DFT results

With r²SCAN, we obtain for antifluorite Mg2Ge(311) surface (5.8 Å slab) a work function Φ of 4.29 eV.

Calculations on CaFe2Si4O12 (C2) with WC (remark: not the ground state) yield a maximum atom-resolved spin moment of 4.049 μB.

With PBEsol, we obtain for the P_As defect in Ga4As3N (P-43m) (1 out of 12) (remark: doubtful) a DOS near EF (about ±0.4 eV) of 0.099 states/eV per atom.

With AM05, we obtain for Ge15P (C2/m) (dopants far apart) a DOS near EF (about ±0.4 eV) of 0.245 states/eV per atom.

Calculations on the (11-20) surface of RbSmS2 (R-3m) (6.2 Å film) with PBEsol yield a nearest-neighbor distance averaged over all atoms of 2.835 Å, a slab thickness between the outermost nuclei of 4.514 Å and a separation of the closest pair of atoms of 2.650 Å.

With revTPSS, we obtain for NaBiS2(11-20) surface (R-3m) (8.1 Å slab) a conduction band minimum below the vacuum level of 2.85 eV.

Calculations on the V_Mg^0 defect (5-fold site) in ordered Mg0.625Hg0.375 (P6_3/mcm) (simulation box of 32 atoms) with r²SCAN yield a mean outward NN displacement Δr around the defect of -0.103 Å and a maximum displacement of a host atom from its unrelaxed position of 0.199 Å.

With PET-OMAD-S (machine-learned potential), we obtain for wurtzite MgTe(11-20) surface (6.8 Å slab) a surface energy γ of 0.34 J m⁻².

With rev-vdW-DF2, we obtain for the Mo_Ta^0 defect in TaMoSe2Te2 (P-6m2) (24-atom supercell, referenced to the pure elements) a defect formation enthalpy ΔHf of -0.16 eV.

With optB88-vdW, we obtain for As substituting for Sn in Pt6GaSn (P4/mmm) (1 in 4) a DOS near EF (about ±0.4 eV) of 0.442 states/eV per atom.

Calculations on SrAgAs(11-20) surface (P6_3/mmc) (8.9 Å slab) with r²SCAN yield a calculated Eg of 0.47 eV.

With PBEsol, we obtain for KAlMo2O8(10-10) surface (P-3m1) (4.9 Å slab) (remark: doubtful: it includes the strain energy of another functional's geometry) a surface energy γ of 2.07 J m⁻².

With PBE, we obtain for the (001) surface of V4GaS8 (F-43m) (9.7 Å film) a net spin moment of 0.38 Bohr magnetons per atom.

Calculations on I substituting for S (site 3 of 4) in a sheet of Mo3S4Se2 (1 in 12) with PBE0@PBE (remark: doubtful) yield a calculated largest gap near EF of 1.380 eV.

With vdW-DF-cx, we obtain for a sheet of NbMoSe4 (Cm) (2 layers) a calculated Eg of 0.00 eV.

With r²SCAN+rVV10, we obtain for NbWS2Se2 (P-6m2) a DOS near EF (about ±0.4 eV) of 0.368 states/eV per atom.